DFT results

Crystal & Symmetry & System & Functional & Remark & Result \\
\hline
Al2SeSTe & Cc, monoclinic & - & HSE & doubtful & hole mass (harmonic mean over directions) 1.673 m_e \\
Cu3NiV4O14 & P1, triclinic & - & HSE & - & hole mass (harmonic mean over directions) 1.976 m_e; largest spin moment on one atom 1.737 μB; energy of mixing from Cu2V2O7 and Ni2V2O7 in the C2/c structure 1.167 meV/atom \\
Hf3TiS4Se4 & Pm, monoclinic & sheet, 2 layers & r²SCAN+D3(BJ) & - & hole mass (harmonic mean over directions) 0.205 m_e \\
SrCrMn2F8 & Cmmm, orthorhombic & - & r²SCAN+rVV10 & not the ground state; doubtful & hole mass (harmonic mean over directions) 3.393 m_e \\
Sc2SbAsS6 & Pm & - & rVV10 & - & hole mass (harmonic mean over directions) 0.750 m_e; shear modulus (Hill average) 18.41 GPa; Young's modulus (Hill average) 47.50 GPa; highest zone-centre vibration of the computed cell 326.4 cm⁻¹; energy of mixing from ScSbS3 and ScAsS3 in the P21/m structure 5.752 meV/atom; Poisson's ratio (Hill average) 0.290 \\
CsVN2 & Fd-3m, cubic & - & r²SCAN & doubtful & hole mass (harmonic mean over directions) 0.288 m_e \\
Be3HgTe4 & P-43m & - & DFT-LDA & - & hole mass (harmonic mean over directions) 0.249 m_e \\
spinel magnesium orthogermanate & - & - & AM05 & - & hole mass (harmonic mean over directions) 0.916 m_e \\